First-principles data

[r2SCAN+rVV10] TeSeI2 [Cm]: average electron effective mass = 0.35 m0
[HSE] AgHf(BO3)2 [C2/c]: calculated E_gap = 1.8 eV
[r²SCAN] LiThPdIn [F-43m]: mean atomic volume = 21 A^3/atom
[r²SCAN] NiRh5Pt4 [P4/mmm]: closest Ni–Rh contact distance = 2.56 Å, shortest Pt–Pt distance = 2.73 Å, shortest Rh–Rh distance = 2.73 Å
[r²SCAN] Y2W2C3 [C2/m]: real dielectric function ε_1(633 nm) = -1.6, imaginary part of the dielectric function at 633 nm = 14
[r²SCAN] Chevrel-phase SrMo6Se8: Bader volume averaged over Sr sites = 19.4 Å3, Bader volume averaged over Mo sites = 14.3 Å3, Bader volume averaged over Se sites = 27.7 Å3
[r²SCAN] Sc2ZrNiIr2Al3 [Amm2]: Bader volume averaged over Sc sites = 10.4 Å3, Bader volume averaged over Zr sites = 13.5 Å3, Bader volume averaged over Ni sites = 26.1 Å3, Bader volume averaged over Ir sites = 30.2 Å3, Bader volume averaged over Al sites = 9.5 Å3
[r²SCAN] Mg3Ag2Ga2 [Immm]: number of 4d electrons per silver atom in filled states = 9.8, mean energy of the filled silver 4d states measured from the Fermi level = -5.58 eV, number of 4s electrons per gallium atom in filled states = 1.4, mean energy of the filled gallium 4s states measured from the Fermi level = -6.55 eV, number of 4p electrons per gallium atom in filled states = 2.9, mean energy of the filled gallium 4p states measured from the Fermi level = -3.35 eV
[r²SCAN] YZr3Ru4 [R-3m]: bare conduction-electron plasma energy E_p = 5.03 eV, first (lowest) plasmon energy = 11.59 eV, percentage of solar radiation absorbed by an opaque slab = 45 %, T_lum (film thickness 10 nm) = 26 %, bandwidth of hyperbolic dispersion = 0.00 eV, interband ε_2 averaged over 800–2500 nm = 23
[r2SCAN shifted to the HSE06 gap+SOC] Rb2PtH4 [P42/mnm]: direct-transition absorption onset at α = 1 × 10⁴ cm⁻¹ = 4.13 eV, calculated absorption onset energy minus bandgap = 0.01 eV, direct-transition absorption onset at α = 10 × 10⁴ cm⁻¹ = 4.21 eV, optical absorption coefficient for vertical transitions at a wavelength of 589 nm = 0.00 per μm, theoretical maximum power conversion efficiency of a 0.5 μm thick solar cell from direct absorption = 0.0 %
[r²SCAN] LaAu4InAl2 [R-3m]: main component V_zz of the EFG tensor at La = -1.37 ×10²¹ V/m², quadrupole asymmetry parameter for lanthanum = 0.00, size of the La NMR quadrupolar coupling C_Q = 6.84 MHz, highest NQR transition frequency for La = 1.47 MHz, main component V_zz of the EFG tensor at In = -0.90 ×10²¹ V/m², quadrupole asymmetry parameter for indium = 0.00
[r2SCAN shifted to the HSE06 gap] TlSeO3 [P21/c]: refractive index along the b axis at 589 nm = 2.12, RI at 589 nm (vibration direction 60° from a) = 2.19, refractive index at 589 nm at 27° to the c axis = 2.25